DFT results

Calculations on cubic CuHg3 (space group Fm-3m, no. 225) with LDA yield a formation enthalpy of 0.21 eV atom⁻¹.
With PBE, we obtain for ZrWO5 (space group Pmn21) (remark: doubtful: it includes the strain energy of another functional's geometry) a formation enthalpy of -2.61 eV atom⁻¹.
With PET-OMat-S (machine-learned potential), we obtain for LaCrAsS (space group P4/nmm) a formation enthalpy of -1.00 eV atom⁻¹.
With PW91, we obtain for rhombohedral Zn2SeTe (space group R-3m, no. 166) (remark: doubtful: it includes the strain energy of another functional's geometry) a formation enthalpy of -0.28 eV atom⁻¹.
With LDA, we obtain for monoclinic Mo4S3Se3Te2 (space group Pm, no. 6) (remark: doubtful: it includes the strain energy of another functional's geometry) a formation enthalpy of -0.72 eV atom⁻¹.
With PET-OMat-S (machine-learned potential), we obtain for rhombohedral TiSi4C5 (space group R3m, no. 160) a formation enthalpy of -0.19 eV atom⁻¹.
When CaCO3 (Pnma) is measured, the formation enthalpy is -1207 kJ/mol (orthorhombic). Calculations on orthorhombic calcium carbonate (space group Pnma, no. 62) with PBEsol yield a formation enthalpy of -2.35 eV atom⁻¹.
With MACE-MPA-0 (machine-learned potential), we obtain for triclinic In2Ga4ScAlS12 (space group P1, no. 1) (remark: doubtful: it relaxed to a cell whose proportions differ from the given one's by over 8%) a formation enthalpy of -0.75 eV atom⁻¹.
Calculations on TaWN2 (space group Pmm2) (Pmm2 order with 17% unlike pairs) with r2SCAN (remark: doubtful: it includes the strain energy of another functional's geometry) yield a formation enthalpy of -0.77 eV atom⁻¹.
Calculations on half-Heusler HfNiSi with r2SCAN yield a formation enthalpy of -0.86 eV atom⁻¹.
Calculations on trigonal TaSi2C2Sn (space group P3m1, no. 156) with PET-OMat-S (machine-learned potential) yield a formation enthalpy of 0.18 eV atom⁻¹.
Calculations on orthorhombic ZrTi3Si4 (space group Pmmm, no. 47) with PBEsol yield a formation enthalpy of -0.61 eV atom⁻¹.
Calculations on SrFeSO2 (space group P4/mmm) with r2SCAN (remark: doubtful: it includes the strain energy of another functional's geometry) yield a formation enthalpy of -1.59 eV atom⁻¹.
Calculations on monoclinic CdInS2Br (space group C2/m, no. 12) with PBE+D3(BJ) (remark: doubtful: it includes the strain energy of another functional's geometry) yield a formation enthalpy of -0.76 eV atom⁻¹.
Measurements on Ge3N4 (phase not stated) find a formation enthalpy of -65.27 kJ/mol (298 K). With PBE, we obtain for β-germanium nitride (space group P6_3/m, no. 176) (remark: doubtful) a formation enthalpy of 0.01 eV atom⁻¹.
With PW91, we obtain for InGaN2 (space group P3m1) a formation enthalpy of -0.11 eV atom⁻¹.
Calculations on Ti2InN MAX phase with MACE-MPA-0 (machine-learned potential) yield a formation enthalpy of -1.12 eV atom⁻¹.
With PBE, we obtain for MgZn3O4 (space group Cm) a formation enthalpy of -1.75 eV atom⁻¹.
With PET-OMat-S (machine-learned potential), we obtain for RhAl3 (space group R-3m) a formation enthalpy of -0.41 eV atom⁻¹.
With PBE, we obtain for stannite-type Cu2HgSnSe4 (remark: doubtful: it includes the strain energy of another functional's geometry) a formation enthalpy of -0.22 eV atom⁻¹.
Calculations on trigonal Zr4SSe6Te (space group P3m1, no. 156) with PBE+D3(BJ) yield a formation enthalpy of -1.32 eV atom⁻¹.
Calculations on orthorhombic VNbO4 (space group Cmmm, no. 65) with SCAN (remark: doubtful: it includes the strain energy of another functional's geometry) yield a formation enthalpy of -2.84 eV atom⁻¹.
Calculations on cubic TiNi2Al (space group Fm-3m, no. 225) with PBE yield a formation enthalpy of -0.62 eV atom⁻¹.
Calculations on orthorhombic CoNi2TiAl4 (space group Pmmm, no. 47) with PBE yield a formation enthalpy of -0.48 eV atom⁻¹.